First-principles data

We ran DD-r2SCANH on Cu substituting for Mg in MgAl2O4 spinel (space group Fd-3m) (25% Cu) (remark: doubtful: the cells may differ in a second way, such as a distortion that only some of them made, so their differences needn't come from the stated change) and found that its calculated largest energy gap near the Fermi level is 6.409 eV and its calculated highest occupied to lowest unoccupied eigenvalue gap is 6.409 eV.
When the point defect Al(Zn) in ZnMnCs2F6 (space group Fm-3m, No. 225) (1 of 4 replaced) is calculated with DD-RSH-CAM (remark: doubtful: the moment doesn't fit the electron count, so bands are partly filled on this k-mesh), the calculated largest energy gap near the Fermi level is 6.859 eV, the calculated highest occupied to lowest unoccupied eigenvalue gap is 0.000 eV, the net spin magnetization integrated over the cell is 20.75 μ_B and the largest atomic spin magnetic moment is 4.621 μ_B.